{"compound": "ordered AlP0.4As0.6", "space_group": "R3m, #160", "system": "neutral Al antisite on the P site (Al_P) (site 2 of 2), 70 atoms per supercell, pure elements as reference", "method": "GGA-PBE", "defect formation energy [eV]": 4.11}
{"compound": "ordered GaP0.4As0.6", "space_group": "Imm2, #44", "method": "PET-OMAD-S+D3(BJ) (machine-learned potential)", "atomic volume [Å³/atom]": 21.0}
{"compound": "ordered Ta0.5Nb0.5P", "space_group": "Pc, #7", "system": "(010) facet, slab thickness = 4.7 Å", "method": "GGA-PBEsol", "vacuum work function [eV]": 4.67}
{"compound": "ordered W0.5Mo0.5Si2", "space_group": "C2/m, #12", "system": "(100) facet, slab thickness = 15.6 Å", "method": "revPBE", "average DOS within approximately ±0.2 eV of the Fermi level [states/eV per atom]": 0.280}
{"compound": "AlBN2", "space_group": "P3m1", "system": "(11-20) surface, 7.1 Å film", "method": "HSE06", "computed min. direct gap [eV]": 3.578}
{"compound": "CuInSnO4 (copper indium tin oxide)", "space_group": "Imma, #74", "method": "GGA-PBEsol", "magnetic moment [μB/atom]": 0.03}
{"compound": "Si3C2Ge", "space_group": "Imm2", "system": "(100) surface, 8.0 Å film", "method": "PET-OMAD-S (machine-learned potential)", "surface energy γ [J/m²]": 1.63}
{"compound": "AlH3", "space_group": "Pnnm", "system": "(010) surface, 11.1 Å film", "method": "MACE-MPA-0 (machine-learned potential)", "surface energy γ [J/m²]": 0.53}